1. HfO2, hafnium recoil atom, monoclinic baddeleyite structure, axes a < b < c, β = 99°, bonded to 7 O, 192-atom cell at 0 K, kicked about 3° off [100], 33° from pointing at a bonded neighbour, on a line that passes 1.1 Å from the O atom 1.7 Å ahead, one trajectory after a recoil of 14.3 eV: r²SCAN molecular dynamics number of vacant Hf sites left 0.00, number of vacant O sites left 0.00, number of atoms left out of place (interstitial, shifted or on another element's site) 1, number of atoms that took a like atom's site 0.00, final distance of the struck atom from its site 1.3 Å
2. α-quartz SiO2 (P3221), N on O's site next to a vacancy of O, charge -1, atom: Si with 1 N at 1.62 Å, 2 O at 1.66 to 1.67 Å and 1 Si at 2.41 Å, 1.3 Å from the defect: r2SCAN Bader charge of Si (ground state) 2.75 e, change in the Bader charge of Si (from the perfect crystal) -0.48 e
3. amorphous InGaZnO4 with a low mass density of 5.53 g cm⁻³, H that isn't a hydroxyl's at an O vacancy holding one H (charge 0; with one electron trapped on metals): LAK on r²SCAN geometries (remark: not checked against measurements; a learned potential made the glass; such forms are almost never the stable ones; some sites may ionize in a larger cell) isotropic ¹H hyperfine coupling (mean over the 3 sites where it's bonded to 1 In and 1 Zn) 89 MHz
4. O/Ru(11-20) (hcp Ru) at 16.3 O atoms/nm² after random deposition and annealing, averaged over 2 configurations, surface cell area 80 Å²: r²SCAN + Boltzmann transport (remark: this method missed its lab check) diffuseness 1 - p of electron scattering (share of drift momentum lost, 0 if specular) 0.787, added resistivity times thickness per surface of a thick film (averaged over current directions) 6.06 μΩ cm nm, added resistivity times thickness per surface of a thick film (current along [0001]) 3.54 μΩ cm nm, added resistivity times thickness per surface of a thick film (current along [1-100]) 8.59 μΩ cm nm
5. amorphous In-Ga-Zn oxide (In:Ga:Zn = 1:2:1), Zn atom (neighbours O at 1.92, 1.97 and 1.98 Å; H at 1.68 Å; nearest metal Ga at 3.04 Å; 1.68 Å from the defect) at interstitial H (charge -1; as H on metal; nearest metals Zn at 1.7 Å, In at 2.0 Å, In at 2.6 Å, Zn at 3.0 Å and Ga at 3.1 Å): HSE06 ΔSCF on r²SCAN geometries (remark: not checked against measurements; a learned potential made the glass; usually not the lowest form at this charge; without the cell's charged background, about 0.2 eV higher per unit of positive charge) core-level Zn 2p binding-energy shift (relative to its element's mean in the defect-free film) 0.07 eV
6. polar orthorhombic (Pca21) Hf0.5Zr0.5O2 with Sc on 12.5% of the cation sites and compensating vacancies on 3.12% of the O sites, (111) growth plane, +2% biaxial strain, disorder represented by a single quasi-random Hf14Zr14Sc4O62 supercell: r²SCAN+rVV10 (remark: not checked against measurements; the polar phase is strongly distorted) lattice constant a 5.255 Å, lattice constant b 5.087 Å, lattice constant c 5.113 Å